First-principles data

crystal & space group & system & theory & remark & result \\
\hline
monoclinic KAlP4O12 & C2/m, No. 12 & evaluated at temperature T = 300 K & DFT (r2SCAN) & - & frequency at 50% cumulative lattice thermal conductivity for 100 nm grains 95 cm^-1 \\
Cu2(PO4)F & C2/c & at 300 K & DFT (r2SCAN) & - & κ-weighted median phonon speed 1.9 km/s \\
NiHf2S4 & Cm & holes & HSE06+SOC & - & thermoelectric power (TEP) at 600 K with doping of 1e+18 per cubic centimetre 600 μV/K; thermoelectric power (TEP) at 600 K with doping of 1e+19 per cubic centimetre 404 μV/K; thermoelectric power (TEP) at 600 K with doping of 1e+20 per cubic centimetre 223 μV/K; thermoelectric power (TEP) at 600 K with doping of 1e+21 per cubic centimetre 97 μV/K \\
BaAl(BO3)F2 & P-62c & V on Al's site & r2SCAN with HSE06 band edges & - & zero-phonon energy for electron capture at a centre of charge +1 4.79 eV; lattice reorganization energy λ (e⁻ capture, initial q = +1) 1.33 eV; average phonon energy for electron capture in charge state +1 97 meV; HR factor S, lower limit (e⁻ capture, charge state +1) 13.7; classical electron capture barrier for charge state +1 2.26 eV; PL band maximum ħω_max for radiative capture of a CBM electron in charge state +1 3.46 eV \\
orthorhombic BaNiTiS3 (barium nickel titanium sulfide) & Cmcm, No. 63 & - & r2SCAN+SOC & - & m_orb(Ni) for M ∥ c 0.021 Bohr magnetons; μ_orb of Ni (spins ∥ b) 0.016 Bohr magnetons \\
normal spinel Mg2TiO4 & - & interstitial Ti (Ti_i), Δμ at the growth limit of lowest defect ΔHf & r2SCAN with HSE06 band edges & - & formation energy at the VBM for charge state +1 -1.17 eV; formation energy at the VBM for charge state 0 3.69 eV \\
cubic PtAl(111)/trigonal Pr2O2Se(0001) junction & - & - & r2SCAN+rVV10 & - & shortest interatomic distance across the interface 1.75 Å; interfacial dipole energy 1.09 eV \\
monoclinic LiPb2CeSe4 (lithium lead cerium selenide) & P2/m, No. 10 & - & r2SCAN+rVV10 & - & minimum Li–Se interatomic distance 2.88 Å; minimum Ce–Se interatomic distance 2.93 Å; minimum Pb–Se interatomic distance 3.04 Å \\
cubic Sm-Au-Bi compound Sm3Au3Bi4 & I-43d, No. 220 & - & r2SCAN+rVV10 & - & electric field gradient Vzz at Au -0.33 ×10²¹ V/m²; EFG asymmetry parameter η at the Au site 0.00; absolute value of the nuclear quadrupole coupling constant of gold 4.34 MHz; highest NQR transition frequency for Au 2.17 MHz \\
hexagonal Sm-Rh compound Sm7Rh3 & P63mc, No. 186 & - & DFT (r2SCAN) & - & ħω_p 1.20 eV; square root of the mean-square Fermi velocity 1.35 ×10⁵ m/s \\
orthorhombic Sr2BiGaSe5 (strontium bismuth gallium selenide) & Cmc21, No. 36 & - & r2SCAN+rVV10 & - & rms displacement u_rms of Ga along [100] at T = 298 K 0.097 Å; u_rms(Ga) along b at 298 K 0.106 Å; r.m.s. amplitude of thermal vibration of Ga along the c-axis at T = 298 K 0.109 Å; rms displacement u_rms of Se along [100] at T = 298 K 0.098 Å; u_rms(Se) along b at 298 K 0.111 Å; r.m.s. amplitude of thermal vibration of Se along the c-axis at T = 298 K 0.109 Å \\
rhombohedral AgNi6S8 (silver nickel sulfide) & R-3, No. 148 & - & hybrid DFT (HSE06) & - & maximum absolute local magnetic moment on Ni (atomic-sphere integration) 0.78 Bohr magnetons \\
orthorhombic Cr3GeN & Cmcm, No. 63 & - & r2SCAN+SOC & - & magnetocrystalline anisotropy energy per unit volume 0.024 MJ/m³; anisotropy energy E_ani 0.0031 meV per magnetic atom \\
rhombohedral LaAlO3 & - & Sr substitutional on La (Sr_La) & PBE0 & - & (+/0) donor level above the valence band 0.47 eV; acceptor ionization energy (0/−) 0.58 eV \\
tetragonal Mg-Ti-Mn compound MgTi5Mn4 & P4/mmm, No. 123 & - & DFT (r2SCAN) & - & Curie point temperature 585 K; magnon band width 415 meV \\
AuAmBr6 & C2/m & - & r2SCAN+rVV10 & - & bromine 4p band centre (filled states only, valence band top at zero) -2.25 eV \\
tetragonal Zr-Ir-Zn-Ga compound ZrIr4Zn2Ga & P4/mmm, No. 123 & - & DFT (r2SCAN) & - & absolute value of the nuclear quadrupole coupling constant of iridium 82.1 MHz; highest NQR transition frequency for Ir 42.5 MHz \\
rutile SnO2 & - & Nb substitutional on Sn (Nb_Sn), Δμ at the growth limit of lowest defect ΔHf & r2SCAN with HSE06 band edges & further charges may be stable & formation energy at the VBM for charge state +1 -2.60 eV; formation energy at the VBM for charge state 0 0.15 eV \\
cubic Hf3NbO (hafnium niobium oxide) & Pm-3m, No. 221 & neutral missing Nb atom (V_Nb), Nb-rich & DFT (r2SCAN) & ends as Hf on Nb's site beside a vacancy of Hf & E_form 1.9 eV \\
tetragonal GaOsO4 (gallium osmium oxide) & I41md, No. 109 & Os-189 Moessbauer spectrometry & DFT (r2SCAN) & - & Os quadrupole coupling constant -7.09 mm/s; electric field gradient Vzz at Os -9.96 ×10²¹ V/m²; EFG asymmetry parameter η at the Os site 0.80 \\
orthorhombic NaYb2OsO6 (sodium ytterbium osmium oxide) & Pmn21, No. 31 & - & DFT (r2SCAN) & - & electric field gradient Vzz at Os -7.49 ×10²¹ V/m²; EFG asymmetry parameter η at the Os site 0.07 \\
MgCoFeO4 & P4122 & - & r2SCAN+U & - & in-plane electron effective mass m*ab 11 m₀ \\
rhombohedral Bi2ZnRhO6 (bismuth zinc rhodium oxide) & R3, No. 146 & - & DFT (r2SCAN) & - & Curie point temperature 136 K; spin-wave stiffness 278 meV Å²; A_exch 0.86 pJ/m \\
monoclinic Na2AmS3 (sodium americium sulfide) & C2/m, No. 12 & - & hybrid DFT (HSE06) & - & theoretical E_gap 0.4 eV \\
monoclinic AsSeI & P21/c, No. 14 & - & HSE06+SOC & - & intrinsic Seebeck coefficient along the direction of highest electrical conductivity at 900 K -752 μV/K; undoped Seebeck coefficient along the third-best conducting direction at 900 K -410 μV/K \\
monoclinic NiAs2O & C2/m, No. 12 & - & DFT (r2SCAN) & - & number of electrons in occupied 2p states per O atom 5.0; O 2p-band center vs. EF (occupied states) -4.19 eV \\
tetragonal ZnBr2 (zinc bromide) & I41/acd, No. 142 & Mn substitutional on Zn (Mn_Zn), Δμ at the growth limit of lowest defect ΔHf & r2SCAN+rVV10 with HSE06 band edges & further charges may be stable & formation energy at the VBM for charge state +1 -0.04 eV; formation energy at the VBM for charge state 0 0.27 eV \\
Sr2Bi2O2Te3 & C2/m & - & r2SCAN+rVV10 shifted to the HSE06 gap & - & α at 589 nm (direct transitions only) 28 per μm \\
tetragonal Sm2Ti2O5S2 & I4/mmm, No. 139 & Nb substitutional on Ti (Nb_Ti), Δμ at the growth limit of lowest defect ΔHf & r2SCAN with HSE06 band edges & further charges may be stable & formation energy at the VBM for charge state +1 -1.38 eV; formation energy at the VBM for charge state 0 0.58 eV \\
Fe2Ni3Rh3 & Pmmm & - & r2SCAN+SOC & - & magnetocrystalline anisotropy energy per unit volume 1.05 MJ/m³; anisotropy energy E_ani 0.13 meV per magnetic atom; μ₀H_a 2.1 T; hardness parameter κ 0.90; theoretical maximum energy product 324 kJ/m³ \\
cubic Cr-Co compound CrCo & Pm-3m, No. 221 & - & DFT (r2SCAN) & - & ħω_p 5.53 eV; square root of the mean-square Fermi velocity 4.72 ×10⁵ m/s; electrical resistivity times electron MFP 8.02 ×10⁻¹⁶ Ω m²; spin polarization P of the electric current 77 % \\
orthorhombic Sr2AuGeSi2 & Fmmm, No. 69 & - & DFT (r2SCAN) & - & EFG asymmetry parameter η at the Si site 0.25 \\